Simulation summary

1. orthorhombic TiSnO₄(010) surface (Cmmm, no. 65), 13.4-Å-thick slab: LDA theoretical minimum vertical band gap 1.845 eV
2. tetragonal ordered Hf₀.₅Zr₀.₅S₂(100) surface (I4̄m2, no. 119), 10.1-Å-thick slab: SCAN conduction band minimum below the vacuum level 5.10 eV
3. monoclinic ordered RuGe₀.₅Si₀.₅(100) surface (P2₁, no. 4), 9.6-Å-thick slab: PBE surface energy σ 1.77 J/m²
4. orthorhombic PbSn₃O₄ (Amm2, no. 38), two-dimensional structure, 1 monolayer: LDA (remark: doubtful) conduction band minimum below the vacuum level 2.45 eV
5. wurtzite aluminum monophosphide(112̄0) surface (P6₃mc, no. 186), 5.8-Å-thick slab: PBE0@PBE theoretical energy gap 2.69 eV; vs experiment: bulk AlP (F-43m): band gap = 2.45 eV (300 K)
6. orthorhombic ZrWSi(010) surface (Ima2, no. 46), 9.4-Å-thick slab: PW91 density of electronic states g(E) within roughly 0.2 eV on either side of the Fermi level 0.837 states/eV per atom
7. MgTiO3, sheet: PBEsol unit-cell parameter a 5.141 Å, separation of the outermost nuclei along the surface normal 3.007 Å
8. tetragonal TiNiSi₂ (P4/mmm, no. 123), Ti-site Ta (TaTi), 1 out of 8: PET-OMat-S (machine-learned potential) substitutional energy 0.91 eV
9. cubic B₄Sb₃P (P4̄3m, no. 215): PBE+D4 ω_max(Γ) of the simulation cell 672.0 cm-1, mixing energy relative to BP and BSb in the F4̄3m structure 93.33 meV per atom
10. trigonal GaB₅N₅P (P3m1, no. 156), neutral N vacancy (VN) (site 1 of 5), supercell of 48 atoms: r2SCAN+rVV10 density of electronic states g(E) within roughly 0.4 eV on either side of the Fermi level 0.045 states/eV per atom
11. tetragonal EuMnCoAs₂(100) surface (I4̄m2, no. 119), 7.9-Å-thick slab: PBEsol mean distance to the closest neighbouring atom 2.417 Å, vertical distance between the film's topmost and bottommost nuclei 6.511 Å, separation of the closest pair of atoms 2.229 Å
12. WMo2Ge4Si2 (C2/m), (001) surface, 6.2 Å film: PBE density of electronic states g(E) within roughly 0.2 eV on either side of the Fermi level 0.680 states/eV per atom
13. monoclinic GeSi₄C(010) surface (Cm, no. 8), 7.2-Å-thick slab: LDA IP 5.08 eV
14. orthorhombic PdPtGeSi (Pmn2₁, no. 31): PBE (remark: doubtful: it includes the strain energy of another functional's geometry) mixing energy relative to Pd₂GeSi and Pt₂GeSi in the Pmn21 structure -19.64 meV per atom
15. tetragonal TaTiC₂(110) surface (P4/mmm, no. 123), 8.8-Å-thick slab: PBEsol mean distance to the closest neighbouring atom 2.117 Å, vertical distance between the film's topmost and bottommost nuclei 6.667 Å, separation of the closest pair of atoms 2.045 Å
16. YInAl2N4 (R3m): PBEsol cell volume per atom 10.9 A^3/atom
17. AlInN2 (P4/mmm): HSE06@PBE theoretical energy gap 2.37 eV; vs experiment: Al0.5In0.5N (alloy, wurtzite, P63mc): optical gap = 2.56 eV (film, sputtered on sapphire, degenerate n-type 10^20-10^21 cm-3, Burstein-Moss shifted)
18. monoclinic Bi₄SbAs₃Se₆Te₆ (Pm, no. 6): PBE+D3(BJ) crystallographic density Dx 7.163 g/cm3, mean distance to the closest neighbouring atom 2.890 Å, unit-cell parameter a 7.142 Å, unit-cell parameter b 4.122 Å, length of lattice vector c 19.22 Å, conventional unit-cell parameter β 97.14 deg
19. hexagonal Co₃Si (P6₃/mmc, no. 194): optB88-vdW density of electronic states g(E) within roughly 0.2 eV on either side of the Fermi level 1.053 states/eV per atom
20. tetragonal LiCuGa₂S₄ (I4̄2m, no. 121), neutral Cu on the Ga site (CuGa), supercell of 32 atoms: PBEsol mean outward NN displacement Δr around the defect -0.054 Å, maximum change in position of a host atom 0.063 Å
21. alpha-mercury(I) molybdate, two-dimensional structure, 1 monolayer: rev-vdW-DF2 electron effective mass m* 0.49 m0
22. monoclinic W₂MoN₃(010) surface (Cm, no. 8), 8.6-Å-thick slab: PBEsol density of electronic states g(E) within roughly 0.2 eV on either side of the Fermi level 0.557 states/eV per atom
23. CuSnO2 (P4mm), sheet, 2 layers: PBE+D3(BJ) cleavage energy 0.39 J/m²
24. Ga3Al2InN6 (P31m): r2SCAN static dielectric constant ε0 9.8